Calculated properties

Q: What does GGA-PBEsol give for Mn2O3 (R-3c, no. 167) (ferromagnetic (10-10) sheets with alternating magnetization)?
A: The density is 5.340 g/cm³ and the nearest-neighbor distance averaged over all atoms is 1.868 Å.
When Mn2O3 (phase not stated) is measured, the density is 4.81 g/cm³.

Q: What does GGA-PBEsol give for TiVCu3Cd3 (P4mm, no. 99)?
A: The density is 8.384 g/cm³, the nearest-neighbor distance averaged over all atoms is 2.596 Å, the unit-cell parameter a is 4.306 Å, the lattice parameter c is 6.693 Å and the average of the 13 shortest interatomic distances from the Cd site is 2.937 Å.